Computed values

| Crystal | Symmetry | Method | Remark | B_0 [GPa] |
|---|---|---|---|---|
| AlCuMo | P4/nmm | MACE-MPA-0 (machine-learned potential) | - | 160 |
| TlSb2O4Br | P4/mmm | MACE-MPA-0 (machine-learned potential) | - | 57 |
| IrCsTe2 | P-3m1 | HSE | - | 50 |
| TaRuIrCo | Pmmm | PET-OMat-S (machine-learned potential) | - | 265 |
| Mg5CaSb4 | P-3m1 | r²SCAN | - | 45 |
| NiLaAs | I4_1md | HSE | - | 104 |
| Sc3Ga5N8 | P3m1 | PET-OMAD-S (machine-learned potential) | - | 160 |
| Co2BaSi2 | I4/mmm | r²SCAN | - | 78 |
| NbTaSb2O10 | Amm2 | SevenNet-0 (machine-learned potential) | - | 68 |
| InLiGe2O6 | R3 | GGA-PBEsol | - | 171 |
| Ga2Ag2LaSr | P-3m1 | HSE | doubtful: it relaxed to a cell whose proportions differ from the given one's by over 8% | 45 |
| Pd3ZnY2 | R-3m | PET-OMat-S (machine-learned potential) | - | 99 |